DFT results

At the HSE level, TiNb$_2$CN$_2$ (Cm) shows a density of states within about 0.2 eV of the Fermi level of 0.332 states/eV per atom.
According to SevenNet-l3i5 (machine-learned potential), TiV2CN2 (Cm) has an energy of formation of -1.01 eV per atom.
At the r²SCAN level, Sr4NiPtCu2P4 (Imm2) shows a longest distance from P to its first shell of neighbours of 2.441 Å.
According to WC, TiRuPtCu (Pmmm) has a volume of 13.7 Å³ per atom.
At the rev-vdW-DF2 level, Hf$_2$SSe$_2$Te (P3m1) shows a density of states within about 0.2 eV of the Fermi level of 0.219 states/eV per atom.
At the OFR2 level, TiV2Mo (Fm-3m) (on the lattice of TiNb2Mo) (remark: doubtful) shows a density of states within about 0.2 eV of the Fermi level of 1.105 states/eV per atom, a mean Fermi velocity of 3.132 10⁵ m/s, a spin polarisation near the Fermi level of -34.64 % and a largest spin moment on one atom of 1.200 μB.
According to PBEsol+DMFT, ZnTiO$_3$ (R3c) (cell parameters taken from ZnSnO$_3$) has a largest lasting moment of a d shell in the paramagnet of 0.048 μB and a largest instantaneous moment of a d shell of 1.167 μB.
At the N12 level, AlCoRhNi (Pmmm) (remark: doubtful: the cell and its end members may not have kept one structure) shows an energy of mixing from AlCo2Ni and AlRh2Ni in the P4/mmm structure of 44.02 meV/atom.
According to HSE, Ca$_2$Cu$_2$SiGe (P$\bar{6}$m2) (remark: doubtful: it relaxed to a cell whose proportions differ from the given one's by over 8%) has an energy of formation of -0.38 eV per atom.
According to r²SCAN, Ag$_2$AsGaO$_4$ (P$\bar{3}$m1) has an energy of formation of -0.92 eV per atom.
At the DFT-LDA level, epsilon1-Cu$_3$Ge (Pmmn) ((010) in-plane biaxial strain of +3%) shows a density of states within about 0.2 eV of the Fermi level of 0.283 states/eV per atom.
At the Stillinger-Weber (force field) level, Hg$_3$ZnSeTe$_3$ (Cm) shows a bulk modulus of 47 GPa.
According to DFT-LDA, Cd$_2$Zn$_2$S$_3$Se (P3m1) has a hole mass (harmonic mean over directions) of 0.343 m_e.
According to GGA-PBEsol, BeCdGeS₃O (P1, #1) (biaxially strained by +2% in the (010) plane) has a lowest optical phonon at the zone centre (negative if imaginary) of 83.63 cm⁻¹, a mean electronic relative permittivity of 5.875 and a long-wavelength refractive index (mean over directions) of 2.424.
According to HSE, Cd2SnZn2Te5 (Imm2) has a calculated smallest direct gap of 1.796 eV.
At the SCAN level, Ta$_2$AlC (R3m) (cell parameters taken from V$_2$AlC) shows a density of states within about 0.2 eV of the Fermi level of 0.227 states/eV per atom and a mean Fermi velocity of 7.388 10⁵ m/s.